First-principles data

| compound | system | method | remark | work function [eV] |
|---|---|---|---|---|
| Bi3P4 | two-dimensional (2D) nanosheet | PBEsol+D3(BJ) | - | 5.4 |
| HfTe5 | two-dimensional (2D) nanosheet, in-plane strain: -1.5%, biaxial | LAK | - | 4.2 |
| NbS2 | two-dimensional (2D) nanosheet | r²SCAN | - | 5.4 |
| TiSeTe | two-dimensional (2D) nanosheet | LDA | doubtful | 5.2 |
| TaVS2Se2 | sheet | GGA-PBEsol | - | 5.1 |
| TiSnSe2S2 | two-dimensional (2D) nanosheet, in the ZrSnSe2S2 lattice | GGA-PBE | doubtful | 6.0 |
| HfNbSe2Te2 | sheet | AM05 | doubtful | 4.8 |
| HfNbS4 | two-dimensional (2D) nanosheet, in-plane strain: +2%, biaxial | LDA | - | 5.6 |
| NbWS4 | two-dimensional (2D) nanosheet, in-plane strain: +2%, biaxial | GGA-PBE | - | 6.0 |
| ordered Zr0.5Ti0.5Se2 | two-dimensional (2D) nanosheet | LDA | - | 5.6 |
| TiTaS2Te2 | sheet, -1% biaxial strain in its plane | GGA-PBEsol | - | 4.7 |
| C | sheet, -2.4% biaxial strain in its plane | GGA-PBE | doubtful | 4.0 |
| MoReS2Se2 | two-dimensional (2D) nanosheet, +4.5% in-plane uniaxial strain perpendicular to the shortest lattice vector, other dimensions fixed | PBE+SOC | doubtful | 4.9 |
| MoReS4 | two-dimensional (2D) nanosheet | r²SCAN | - | 4.6 |
| NbNBr | two-dimensional (2D) nanosheet | GGA-PBEsol | doubtful | 4.8 |
| CdO | two-dimensional (2D) nanosheet | LDA | doubtful | 4.5 |